Simulation summary

At the r2SCAN meta-GGA level, a Ga atom (neighbours O at 1.82, 1.82, 1.85 and 1.90 Å; nearest metal Zn at 3.25 Å; 3.27 Å from the defect) at interstitial H (charge +1; as a hydroxyl; nearest metals Ga at 2.5 Å, Ga at 2.7 Å, In at 2.8 Å, Ga at 3.3 Å and Ga at 3.9 Å) in low-density a-InGaZnO4 (ρ = 4.75 g/cm³) (remark: such values missed their lab check; a learned potential made the glass; includes a lasting rearrangement of the glass) shows a C_Q (e²qQ/h) of ⁷¹Ga of 13.2 MHz and a η (EFG) of 0.66.